Within r2SCAN, Cu at the Σ3 (112)[1-10] symmetric tilt grain boundary in fcc Ir (substituting for Ir, 2.76 solute atoms per nm²) is found to have a shortest Cu-Ir distance of 2.66 Å, a Bader charge of the Cu solute of 0.40 e and an expansion normal to the boundary, relative to the clean one of -0.04 Å.